First-principles data

Formula  Space group  System  Functional  Remark  Configurational energy relative to the ordered Pm structure containing 54% unlike pairs [meV/atom]
monoclinic Hf$_{4}$Se$_{5}$S$_{3}$  Pm  ordered Pm structure with 33% unlike-atom pairs  PET-OMAD-S+D3(BJ) (machine-learned potential)  -  -2.942
monoclinic Pd$_{3}$PtNi$_{6}$  Pm  ordered Pm structure with 18% unlike-atom pairs  HSE06  doubtful: it includes the strain energy of another functional's geometry  -7.112